Relaxed structures from a DFT study of interstitial Be at the P core of the 30° Shockley partial in InP (F-43m)

They can include metastable forms and reference structures, such as a clean host or a free molecule. Learned potentials proposed many of the starting structures, and made any amorphous part.

The defect in the dipole's cell (BeIn288P288), relaxed in r2SCAN:
577
Lattice="22.3452 -20.4671 0.9988 21.172 20.4671 -0.9253 0 0 16.707" pbc="T T T"
P 13.008 9.795 -0.406
In 27.551 7.219 -0.256
P 27.517 9.777 -0.256
In 15.438 10.634 -0.275
In 29.912 10.652 -0.339
P 17.894 6.386 -0.228
P 25.144 6.374 -0.196
In 20.313 7.227 -0.192
P 20.289 9.785 -0.206
In 22.703 10.634 -0.202
P 15.47 13.195 -0.248
P 22.713 13.195 -0.161
In 17.895 14.043 -0.171
In 25.123 14.046 -0.196
In 25.218 3.818 -0.136
P 17.971 16.6 -0.076
P 25.171 16.613 -0.112
In 20.395 17.465 -0.055
In 15.777 0.427 0.044
In 22.939 0.415 0.022
P 13.405 -0.454 0.124
In 27.997 -2.977 0.234
In 13.488 -3.009 0.294
P 30.531 -7.223 0.391
P 32.978 -3.739 0.368
In 11.158 -6.472 0.495
In 32.951 -6.317 0.483
P 11.128 -3.94 0.505
P 8.736 -7.271 0.624
Be 9.193 -0.568 0.632
In 6.406 -3.005 0.739
In 35.418 -2.926 0.849
P 6.766 -0.426 0.862
In 4.274 0.432 0.967
P 42.969 -0.445 1.101
In 40.574 0.426 1.169
P 4.446 2.982 1.24
P 35.621 -0.395 1.281
In 6.867 3.854 1.297
P 6.929 6.407 1.416
In 35.928 3.884 1.519
P 35.971 6.435 1.558
In 9.369 7.216 1.614
P 11.875 2.923 1.726
P 33.523 3.126 1.689
In 31.147 7.286 1.702
P 31.13 9.833 1.731
In 11.799 10.68 1.663
In 14.293 3.823 1.845
P 14.242 6.382 1.764
P 28.763 6.385 1.827
P 16.655 9.787 1.823
In 26.308 10.616 1.84
In 28.826 3.825 1.888
P 21.523 6.374 1.903
In 16.668 7.228 1.85
In 23.934 7.218 1.892
P 23.9 9.775 1.884
In 19.076 10.634 1.88
P 19.098 13.193 1.92
P 26.297 13.172 1.883
In 21.513 14.046 1.936
P 31.264 -0.453 1.976
P 19.181 2.974 1.952
P 26.427 2.969 1.956
In 21.594 3.819 1.967
P 21.581 16.606 2.028
In 23.994 17.471 2
P 24.175 -0.441 2.106
In 19.335 0.423 2.122
In 26.575 0.415 2.07
P 16.934 -0.428 2.17
In 12.213 0.416 2.199
P 19.537 -17.482 2.299
In 21.944 -16.621 2.251
P 22.01 -14.063 2.336
In 24.423 -13.208 2.342
In 21.994 -6.391 2.339
P 21.927 -3.837 2.261
In 17.084 -2.981 2.292
In 24.34 -2.991 2.269
In 33.509 0.66 2.331
In 17.2 -13.193 2.398
P 24.447 -10.65 2.372
P 17.202 -10.639 2.426
In 19.609 -9.793 2.376
In 26.865 -9.799 2.417
P 19.583 -7.237 2.357
P 26.857 -7.242 2.384
In 14.746 -6.397 2.445
P 14.685 -3.84 2.391
P 29.233 -3.836 2.355
In 31.653 -2.949 2.392
In 29.279 -6.392 2.459
P 9.937 -0.615 2.535
P 31.731 -10.677 2.56
In 12.371 -9.81 2.556
P 12.348 -7.258 2.593
P 34.166 -7.214 2.599
In 9.945 -3.147 2.641
In 7.526 -6.46 2.73
In 36.601 -6.396 2.827
P 7.534 -3.912 2.812
P 36.662 -3.838 2.919
In 39.109 -3.008 3.017
P 3.059 -0.434 3.051
In 0.643 0.431 3.126
P 39.373 -0.46 3.234
In 7.77 0.513 3.158
In 36.981 0.373 3.35
P 8.102 3.024 3.418
P 37.102 2.956 3.57
P 10.584 6.322 3.731
In 34.773 7.269 3.66
In 10.591 3.739 3.759
In 32.38 3.985 3.804
P 32.345 6.513 3.794
In 13.003 7.22 3.834
P 13.008 9.792 3.772
In 29.925 10.643 3.836
In 27.555 7.229 3.917
P 27.522 9.785 3.92
In 15.434 10.64 3.901
P 15.458 13.203 3.928
P 15.53 2.967 3.968
P 30.036 2.966 3.962
In 17.954 3.819 4.025
In 25.217 3.819 4.037
P 17.888 6.376 3.951
P 25.15 6.376 3.978
In 20.307 7.221 3.986
P 20.284 9.778 3.97
In 22.698 10.627 3.976
P 22.707 13.186 4.017
In 17.884 14.044 4.009
In 25.115 14.037 3.986
In 30.124 0.387 4.104
P 22.814 2.969 4.062
P 17.95 16.602 4.111
P 25.165 16.599 4.075
In 20.37 17.469 4.122
P 27.733 -0.451 4.195
P 20.578 -0.437 4.198
In 22.972 0.418 4.183
P 23.147 -17.478 4.333
In 25.566 -16.621 4.336
In 20.714 -2.988 4.341
In 15.71 0.422 4.255
In 18.32 -16.63 4.395
P 25.637 -14.061 4.427
In 20.797 -13.209 4.428
P 23.209 -7.242 4.434
In 18.375 -6.394 4.446
P 18.312 -3.84 4.371
P 25.564 -3.844 4.376
In 27.984 -2.992 4.418
P 13.301 -0.436 4.384
P 18.391 -14.067 4.472
In 28.056 -13.199 4.498
P 20.814 -10.65 4.461
P 28.092 -10.639 4.516
In 15.999 -9.799 4.523
In 23.227 -9.799 4.456
P 15.973 -7.247 4.512
In 25.627 -6.398 4.461
P 32.99 -3.727 4.541
In 13.495 -2.987 4.486
P 13.599 -10.654 4.613
In 30.52 -9.79 4.628
P 30.534 -7.218 4.567
In 11.141 -6.426 4.702
In 32.954 -6.309 4.658
P 8.739 -7.274 4.805
P 11.113 -3.862 4.765
In 6.404 -3.029 4.934
In 35.456 -2.97 5.018
P 6.576 -0.463 5.147
In 33.593 0.652 5.128
In 4.192 0.448 5.19
P 42.914 -0.437 5.262
In 40.513 0.427 5.356
P 4.428 2.997 5.43
P 35.838 -0.472 5.481
In 6.857 3.866 5.504
P 6.923 6.417 5.6
In 35.953 3.892 5.674
P 35.979 6.44 5.735
In 9.364 7.219 5.788
In 11.796 10.68 5.839
P 11.839 2.881 5.923
P 33.566 3.102 5.861
P 14.229 6.358 5.944
In 31.14 7.287 5.903
P 31.131 9.829 5.916
In 14.274 3.791 6.028
In 28.815 3.826 6.03
P 28.757 6.385 6
In 16.656 7.215 6.026
P 16.647 9.776 5.997
In 26.311 10.614 6.018
P 19.194 2.975 6.125
P 26.418 2.968 6.129
In 21.605 3.822 6.143
P 21.528 6.376 6.078
In 23.939 7.218 6.067
P 23.902 9.773 6.06
In 19.069 10.623 6.056
P 19.089 13.182 6.093
P 26.3 13.168 6.062
In 21.502 14.039 6.109
P 31.47 -0.381 6.18
P 21.557 16.598 6.198
In 23.962 17.471 6.17
P 17.003 -0.441 6.297
P 24.149 -0.444 6.296
In 19.387 0.427 6.275
In 26.54 0.415 6.269
In 21.927 -16.616 6.425
P 21.924 -3.838 6.443
In 24.336 -2.993 6.448
P 19.519 -17.481 6.473
P 22.003 -14.058 6.51
In 24.417 -13.201 6.514
P 24.447 -10.643 6.545
P 19.582 -7.238 6.538
In 21.993 -6.393 6.518
P 14.729 -3.868 6.54
P 29.259 -3.812 6.529
In 17.116 -2.994 6.46
In 12.112 0.387 6.536
In 17.207 -13.19 6.572
P 17.204 -10.637 6.607
In 19.611 -9.792 6.554
In 26.867 -9.791 6.595
P 26.865 -7.231 6.561
In 14.769 -6.421 6.61
In 29.29 -6.374 6.635
In 31.682 -2.904 6.569
P 31.729 -10.676 6.736
In 12.385 -9.857 6.714
P 12.384 -7.317 6.726
P 34.161 -7.214 6.775
In 7.531 -6.465 6.911
In 9.932 -3.118 6.928
In 36.596 -6.4 7.016
P 7.531 -3.917 7.01
P 36.646 -3.843 7.125
In 39.083 -2.992 7.202
P 2.943 -0.433 7.225
In 0.564 0.442 7.293
In 7.667 0.454 7.279
P 39.313 -0.439 7.443
In 36.92 0.454 7.598
P 8.086 2.973 7.59
P 9.927 -0.635 7.733
P 37.099 3.009 7.76
In 34.768 7.259 7.843
In 10.564 3.746 7.939
P 10.574 6.326 7.905
P 13.004 9.791 7.947
In 32.366 3.895 7.954
P 32.355 6.448 7.963
In 12.997 7.218 8.008
In 29.913 10.632 8.015
P 15.557 2.973 8.138
P 29.999 2.998 8.129
P 17.895 6.386 8.125
In 27.551 7.213 8.098
P 20.283 9.781 8.147
P 27.516 9.769 8.098
In 15.433 10.63 8.078
P 15.462 13.191 8.105
In 30.177 0.451 8.211
P 22.816 2.968 8.242
In 17.971 3.834 8.195
In 25.221 3.817 8.217
P 25.144 6.372 8.157
In 20.314 7.225 8.161
In 22.697 10.625 8.151
P 22.697 13.182 8.192
In 17.884 14.039 8.182
In 25.103 14.029 8.157
P 25.126 16.586 8.242
P 27.783 -0.434 8.344
P 17.95 16.596 8.277
In 20.366 17.466 8.299
P 20.557 -0.435 8.395
In 15.863 0.439 8.383
In 22.955 0.415 8.377
P 23.124 -17.47 8.509
In 25.542 -16.599 8.511
In 20.713 -2.987 8.524
P 13.525 -0.488 8.473
In 18.328 -16.617 8.578
P 25.625 -14.045 8.605
In 20.798 -13.203 8.606
P 20.817 -10.645 8.639
In 23.23 -9.795 8.632
P 23.214 -7.238 8.611
In 18.373 -6.396 8.63
In 25.631 -6.388 8.635
P 18.31 -3.84 8.561
P 25.574 -3.833 8.551
In 13.557 -3.043 8.644
In 27.995 -2.978 8.587
P 18.392 -14.057 8.652
In 28.05 -13.198 8.681
P 28.088 -10.638 8.696
In 15.992 -9.805 8.706
P 15.969 -7.25 8.701
P 30.53 -7.22 8.744
P 32.978 -3.736 8.722
P 13.588 -10.657 8.805
In 30.517 -9.791 8.804
In 11.182 -6.58 8.842
In 32.951 -6.315 8.836
P 11.236 -4.064 8.853
P 8.742 -7.293 8.979
In 6.344 -3.014 9.097
In 35.42 -2.924 9.203
P 6.369 -0.45 9.244
In 4.042 0.479 9.352
P 42.913 -0.442 9.453
In 40.532 0.429 9.521
P 35.631 -0.393 9.635
P 4.401 3.011 9.603
In 6.856 3.841 9.668
P 6.919 6.398 9.777
In 35.929 3.882 9.877
P 35.973 6.432 9.921
P 9.976 -0.644 9.981
P 33.524 3.124 10.044
In 9.359 7.216 9.966
In 11.796 10.678 10.016
P 11.895 2.924 10.064
P 14.245 6.384 10.114
In 31.147 7.277 10.057
P 31.134 9.822 10.086
In 14.308 3.826 10.194
In 28.827 3.822 10.242
P 28.762 6.382 10.182
In 16.671 7.228 10.203
In 23.938 7.221 10.246
P 16.653 9.786 10.176
P 23.905 9.777 10.236
In 19.073 10.63 10.234
In 26.313 10.62 10.192
P 26.308 13.177 10.228
P 31.268 -0.451 10.332
P 19.189 2.976 10.303
P 26.427 2.968 10.311
In 21.601 3.822 10.319
P 21.526 6.377 10.256
P 19.087 13.188 10.273
In 21.5 14.039 10.288
In 23.955 17.463 10.345
In 26.577 0.415 10.427
P 21.55 16.597 10.379
P 16.97 -0.432 10.522
P 24.176 -0.44 10.469
In 12.252 0.41 10.467
In 19.363 0.427 10.48
In 21.92 -16.609 10.605
P 21.93 -3.837 10.622
In 17.113 -2.986 10.649
In 24.342 -2.99 10.626
P 19.518 -17.48 10.653
P 21.999 -14.053 10.69
In 24.41 -13.197 10.696
P 24.441 -10.64 10.726
In 19.611 -9.795 10.733
P 19.586 -7.239 10.718
P 26.854 -7.234 10.738
In 21.996 -6.392 10.696
P 29.233 -3.833 10.709
In 31.654 -2.948 10.747
In 33.516 0.658 10.687
In 17.202 -13.195 10.755
P 17.204 -10.641 10.787
In 26.859 -9.789 10.771
In 14.763 -6.416 10.798
In 29.278 -6.389 10.813
P 14.725 -3.86 10.752
In 9.968 -3.115 10.825
P 31.727 -10.678 10.912
In 12.384 -9.846 10.917
P 12.375 -7.302 10.95
P 34.163 -7.215 10.953
In 7.537 -6.443 11.073
P 7.561 -3.89 11.132
In 7.82 0.435 11.14
In 36.598 -6.397 11.182
P 36.658 -3.838 11.275
In 39.104 -3.008 11.377
P 2.902 -0.441 11.421
In 0.533 0.445 11.501
P 39.374 -0.46 11.607
In 36.982 0.371 11.715
P 8.141 2.932 11.734
P 37.099 2.955 11.93
In 34.775 7.271 12.025
In 10.602 3.74 12.091
P 10.586 6.321 12.074
P 13.008 9.793 12.124
In 32.382 3.985 12.16
P 32.346 6.513 12.151
In 13.005 7.221 12.184
In 29.925 10.647 12.185
P 15.538 2.974 12.317
P 30.037 2.968 12.318
P 17.892 6.378 12.303
P 25.15 6.377 12.333
In 20.311 7.222 12.339
In 27.556 7.231 12.271
P 20.287 9.78 12.323
P 27.523 9.787 12.273
In 15.434 10.641 12.255
In 22.7 10.628 12.327
P 15.458 13.204 12.283
In 25.118 14.038 12.327
P 22.813 2.97 12.418
In 17.961 3.821 12.376
In 25.216 3.82 12.391
P 22.71 13.187 12.364
In 17.884 14.044 12.366
P 25.168 16.599 12.401
In 22.969 0.418 12.546
In 30.126 0.388 12.46
P 17.949 16.602 12.47
In 20.37 17.468 12.485
P 20.573 -0.436 12.569
P 27.735 -0.449 12.552
In 15.7 0.427 12.567
P 23.118 -17.469 12.687
In 25.535 -16.597 12.689
P 18.312 -3.838 12.742
P 25.564 -3.841 12.734
In 20.715 -2.988 12.703
P 13.286 -0.446 12.652
In 18.315 -16.628 12.756
P 18.389 -14.066 12.832
P 25.622 -14.042 12.785
In 20.795 -13.208 12.789
In 28.044 -13.187 12.845
P 20.814 -10.649 12.821
In 23.226 -9.798 12.815
P 23.209 -7.241 12.793
In 18.376 -6.393 12.807
In 25.626 -6.395 12.818
In 13.491 -3 12.814
In 27.985 -2.991 12.773
P 28.088 -10.629 12.867
In 15.999 -9.798 12.885
P 15.973 -7.245 12.881
P 30.533 -7.217 12.921
P 32.99 -3.727 12.896
P 13.599 -10.651 12.99
In 30.52 -9.789 12.981
In 11.134 -6.41 13.006
In 32.954 -6.309 13.012
P 11.094 -3.84 12.989
P 8.738 -7.269 13.148
In 6.403 -3.013 13.247
P 6.569 -0.442 13.232
In 35.456 -2.97 13.376
In 4.184 0.451 13.44
In 33.596 0.652 13.486
P 42.906 -0.44 13.67
In 40.509 0.426 13.74
P 35.84 -0.473 13.844
P 4.434 2.994 13.755
In 6.867 3.864 13.789
P 6.928 6.414 13.927
In 35.953 3.893 14.034
P 35.979 6.441 14.098
In 9.37 7.215 14.135
P 33.566 3.102 14.217
In 11.798 10.68 14.192
P 11.873 2.926 14.253
P 14.241 6.379 14.295
In 31.141 7.298 14.257
P 31.128 9.842 14.269
In 14.297 3.819 14.379
In 28.815 3.831 14.384
P 21.525 6.374 14.433
P 28.758 6.391 14.354
In 16.668 7.227 14.379
In 23.937 7.218 14.421
P 16.655 9.786 14.35
P 23.901 9.774 14.413
In 19.077 10.631 14.409
In 26.309 10.615 14.371
P 19.101 13.19 14.446
P 26.296 13.17 14.409
P 31.471 -0.381 14.535
P 19.186 2.975 14.481
P 26.418 2.971 14.484
In 21.599 3.819 14.498
In 21.516 14.046 14.461
P 21.588 16.606 14.549
In 24.001 17.47 14.511
In 19.343 0.423 14.632
In 26.539 0.417 14.624
P 16.942 -0.431 14.654
P 24.148 -0.444 14.655
P 19.516 -17.482 14.833
In 21.923 -16.616 14.788
P 21.924 -3.838 14.804
In 17.086 -2.984 14.815
In 24.336 -2.992 14.807
In 12.133 0.426 14.771
P 22.002 -14.059 14.871
In 17.207 -13.188 14.932
In 24.415 -13.2 14.88
P 24.448 -10.643 14.905
In 19.611 -9.791 14.913
P 19.581 -7.236 14.899
P 26.866 -7.23 14.916
In 21.992 -6.392 14.876
P 14.689 -3.844 14.904
P 29.26 -3.813 14.884
In 31.682 -2.904 14.923
P 17.204 -10.635 14.968
In 26.867 -9.789 14.95
In 14.75 -6.401 14.964
In 29.291 -6.374 14.989
P 31.731 -10.679 15.087
In 12.371 -9.808 15.072
P 12.349 -7.256 15.079
P 34.163 -7.214 15.129
In 9.908 -3.106 15.14
In 7.524 -6.464 15.254
P 7.518 -3.916 15.324
In 7.648 0.571 15.282
In 36.598 -6.4 15.372
P 9.884 -0.584 15.383
P 36.649 -3.844 15.482
In 39.088 -2.994 15.563
P 3.069 -0.434 15.572
In 0.655 0.431 15.661
P 39.315 -0.443 15.821
P 8.092 3.017 15.903
In 36.922 0.453 15.962
P 37.103 3.007 16.117
In 34.761 7.279 16.195
In 10.587 3.746 16.278
In 32.365 3.902 16.307
P 10.579 6.327 16.256
P 32.353 6.456 16.316
In 13.002 7.222 16.362
P 15.545 2.973 16.496
P 29.999 3.001 16.482
In 30.177 0.453 16.563
P 22.811 2.968 16.597
In 17.96 3.83 16.552
P 20.535 -0.433 16.744
P 27.784 -0.434 16.696
P 23.15 -17.477 16.858
In 18.332 -16.619 16.938
In 25.57 -16.621 16.856
P 18.289 -3.832 16.912
P 25.576 -3.835 16.906
In 20.697 -2.985 16.877
P 18.395 -14.059 17.009
P 25.638 -14.063 16.959
In 20.8 -13.205 16.966
In 28.06 -13.207 17.022
P 20.82 -10.647 16.995
P 28.092 -10.645 17.044
In 23.232 -9.796 16.991
P 23.216 -7.239 16.966
In 18.36 -6.388 16.982
In 25.633 -6.39 16.991
In 15.985 -9.792 17.059
P 15.952 -7.235 17.054
P 13.577 -10.632 17.155
In 30.52 -9.795 17.157
